gas-phase reaction WOCl4 + H2O → WOCl3(OH) + HCl | PBE0-D3(BJ) (remark: not checked against measurements) | ΔH_298K for the reaction: 5.8 kJ/mol | ΔrS(298 K, 1 bar): 10 J/(mol K)